First-principles data

* Sr3Cr2O8 [R-3m], neutral O vacancy (2-fold site), 26-atom cell, from the pure elements: DFT (PBEsol) (remark: doubtful: the cell isn't fully relaxed) defect formation enthalpy ΔHf 4.76 eV
* tetragonal Sc10Ge4N3 [I4/mmm, no. 139], neutral vacant Ge site (Va(Ge)) (12-fold site), 34-atom cell, from the pure elements: HSE06 hybrid DFT (remark: doubtful: it includes the strain energy of another functional's geometry) defect formation enthalpy ΔHf 3.77 eV
* monoclinic GaAlBN3 [Cc, no. 9], neutral B on the Al site (B(Al)), 36-atom cell, from the pure elements: DFT-LDA (remark: doubtful: it includes the strain energy of another functional's geometry) defect formation enthalpy ΔHf 1.63 eV
* triclinic BiSb5Se6Te3 [P1, no. 1], neutral vacant Se site (Va(Se)) (site 4 of 6), 30-atom cell, from the pure elements: HSE06+D3(BJ) (remark: doubtful: it includes the strain energy of another functional's geometry) defect formation enthalpy ΔHf 1.94 eV
* tetragonal Pb4Se3Te [I4/mmm, no. 139], neutral Se on the Te site (Se(Te)), 32-atom cell, from the pure elements: r2SCAN meta-GGA defect formation enthalpy ΔHf -0.52 eV
* rhombohedral Pt4PdS8 [R-3m, no. 166], neutral vacant Pt site (Va(Pt)) (site 2 of 2), 26-atom cell, from the pure elements: r2SCAN-L (remark: doubtful: it includes the strain energy of another functional's geometry) defect formation enthalpy ΔHf 1.53 eV
* triclinic Cd3Hg2ZnTe6 [P1, no. 1], neutral F interstitial (F(i)), 36-atom cell, from the pure elements: HSE06 hybrid DFT (remark: doubtful: it includes the strain energy of another functional's geometry) defect formation enthalpy ΔHf -1.61 eV
* Mg5Rh4Ga2 [P-1], neutral Ga vacancy, 33-atom cell, from the pure elements: PET-OMAD-S (machine-learned potential) defect formation enthalpy ΔHf 2.67 eV
* tetragonal Hf2PdNi3Al2 [P-4m2, no. 115], neutral Ni on the Hf site (Ni(Hf)), 32-atom cell, from the pure elements: PET-OMat-S (machine-learned potential) defect formation enthalpy ΔHf 1.60 eV
* cubic RuRhAl2 [Fm-3m, no. 225], neutral vacant Rh site (Va(Rh)), 32-atom cell, from the pure elements: AM05 (remark: doubtful: it includes the strain energy of another functional's geometry) defect formation enthalpy ΔHf 3.15 eV
* monoclinic Pd3AgZn [C2/m, no. 12], neutral C interstitial (C(i)), 30-atom cell, from the pure elements: DFT (PBEsol) defect formation enthalpy ΔHf 1.77 eV
* cubic AgIn3 [Pm-3m, no. 221], neutral Ag on the In site (Ag(In)) (8-fold site), 24-atom cell, In-rich: r2SCAN-L (remark: doubtful: it includes the strain energy of another functional's geometry) defect formation enthalpy ΔHf -0.28 eV
* La2Ag4ZnGa3 [P-4m2], neutral Zn-on-Ag antisite (site 2 of 3), 30-atom cell, from the pure elements: HSE06 hybrid DFT (remark: doubtful: it includes the strain energy of another functional's geometry) defect formation enthalpy ΔHf -0.36 eV
* trigonal In7GaSe6S2 [P3m1, no. 156], neutral vacant S site (Va(S)) (site 2 of 2), 48-atom cell, from the pure elements: DFT-LDA (remark: doubtful: it includes the strain energy of another functional's geometry) defect formation enthalpy ΔHf 2.75 eV
* monoclinic Mg5ZnIn2 [C2/m, no. 12], neutral In on the Mg site (In(Mg)) (next to 4 In, 6 Mg and 2 Zn), 32-atom cell, from the pure elements: DFT-LDA (remark: doubtful: it includes the strain energy of another functional's geometry) defect formation enthalpy ΔHf -0.04 eV
* MgPd14In [P4/mmm], neutral Pd vacancy (site 4 of 5), 32-atom cell, from the pure elements: r2SCAN meta-GGA defect formation enthalpy ΔHf 1.04 eV